triclinic Mg2ZnCoF8 (P-1), shear strain of +3.38% between the [100] and [001] directions / PBEsol / maximum local spin moment: 2.540 μB / elastic strain energy: 3.007 meV atom⁻¹ / shear stress component: 2.526 GPa
MnGeSe3 (Cmcm) / PBEsol (remark: doubtful) / maximum local spin moment: 3.257 μB